Simulation summary

Calculations on Y6MgCu2 [Immm, no. 71] with r2SCAN meta-GGA yield a volume of 27.0 Å³ per atom.
With r2SCAN meta-GGA, we obtain for Cs2BeO2 [P2_1/c, no. 14] a volume of 22.2 Å³ per atom.
With r2SCAN meta-GGA, we obtain for YAcGeO5 [C2/c, no. 15] a volume of 15.3 Å³ per atom.
Calculations on LiTl3Mn2Cl9 [P-3m1] with r2SCAN+U yield a volume of 24.4 Å³ per atom.